DFT results

rev-vdW-DF2 run on Zr₄RhGe (space group I422, No. 97) finished: mean density of states in a window of roughly ±0.2 eV centred on EF = 0.976 states/eV per atom
r²SCAN run on Ta₂Zn₃Al₃ (space group Pmmm, No. 47), Ag atom occupying a Zn lattice site (next to 4 Al, 4 Ta and 4 Zn), substitution level 1/12 finished: mean density of states in a window of roughly ±0.4 eV centred on EF = 0.275 states/eV per atom
PET-OMAD-S+D3(BJ) (machine-learned potential) run on Bi₃Sb₃S₄Te₅ (space group P1, No. 1), 2D sheet, N = 2 layers (remark: doubtful) finished: cleavage energy Ecl = 0.69 J m⁻²
GGA-PBEsol run on CeY₃S₆(010) (space group P2₁/m, No. 11), 7.8 Å thick finished: work function Φ = 3.88 eV